Simulation summary

| crystal | space group | system | method | electron affinity [eV] |
|---|---|---|---|---|
| NbGaF6 (niobium gallium fluoride) | - | (001) thin film, film thickness ~13 Å, plane indexed on the ordered lattice, Cl replacing the outermost F atoms | DFT-HSE06 | 4.03 |
| Ga2Si2O7 | C2/m | (110) surface, 14.5 Å film | HISS | 3.71 |